Calculated properties

GdSn3V7WO28 (space group P1) by r²SCAN (remark: the magnetic order is undecided) -> magnetic moment 0.17 μB per atom
LiBiF6 (space group R-3) by HSE06+D3 -> magnetic moment 0.00 μB per atom
Al₂GeS₂ (space group P3̄m1, trigonal) by r2SCAN+D4 -> magnetic moment 0.00 μB per atom
Rb₄NaVWO₄F₈ (space group Cm, monoclinic) by r2SCAN+rVV10 -> magnetic moment 0.00 μB per atom
CuNiVO₄ (space group P1̄, triclinic) by r2SCAN+U -> magnetic moment 0.00 μB per atom
mercury(II) molybdate (HgMoO₄) (space group P1̄, triclinic) by r2SCAN+U -> magnetic moment 0.00 μB per atom
Zr₂AuN (space group P6₃/mmc, hexagonal) by r²SCAN -> magnetic moment 0.00 μB per atom
Sr₇HgZn₁₆O₂₄ (space group P2/m, monoclinic) by HSE -> magnetic moment 0.00 μB per atom
KTlIn₂Se₄ (space group P4/mcc, tetragonal) by r2SCAN+rVV10 -> magnetic moment 0.00 μB per atom
InSiSe₃ (space group P3̄1m, trigonal) by HSE06+D3 -> magnetic moment 0.00 μB per atom
Ba₁₅BiCu₈W₈O₄₈ (space group Pm, monoclinic) by r2SCAN+U (remark: the magnetic order is undecided) -> magnetic moment 0.09 μB per atom
Pb₂U₃O₁₁ (space group Cm, monoclinic) by r²SCAN -> magnetic moment 0.00 μB per atom
ZrTiRh (space group Amm2, orthorhombic) by r²SCAN -> magnetic moment 0.00 μB per atom
InAs3O9 (space group R-3m) by r2SCAN+rVV10 -> magnetic moment 0.00 μB per atom
Ni2GaGe3 (space group Pn-3m) by r²SCAN -> magnetic moment 0.00 μB per atom
CsSnTe₂ (space group C2/m, monoclinic) by r2SCAN+rVV10 -> magnetic moment 0.00 μB per atom
Ni2Mo3O8 (space group P63mc) by r2SCAN+rVV10 -> magnetic moment 0.31 μB per atom
LaRuSnH (space group Pnma, orthorhombic) by r²SCAN -> magnetic moment 0.00 μB per atom
Ca₃TeSe₂ (space group P3̄m1, trigonal) by r2SCAN+rVV10 -> magnetic moment 0.00 μB per atom
Mo3GaSi5 (space group P3221) by r²SCAN -> magnetic moment 0.00 μB per atom
titania (TiO₂) (space group Fd3̄m, cubic) by HSE -> magnetic moment 0.00 μB per atom
Nb₂GaGe₂Si (space group Pmma, orthorhombic) by r²SCAN -> magnetic moment 0.00 μB per atom
NiPd₃Ge₃As (space group Pm, monoclinic) by r²SCAN -> magnetic moment 0.00 μB per atom
Y8Bi7Te9 (space group Cmm2) by r2SCAN+rVV10 -> magnetic moment 0.00 μB per atom